[r2SCAN] N-on-O substitutional defect near the amorphous HfO2/amorphous InGaZn4O7 heterointerface, a-HfO2 side, 2.8 Å from interface 2, local coordination 3 Hf + 1 Zn (remark: one site in one model; a metastable level in HSE06; not converged with the cell's size; the same calculation in HSE06 missed its lab check): (0/-1) charge transition level above the a-InGaZn4O7 VBM = 0.97 eV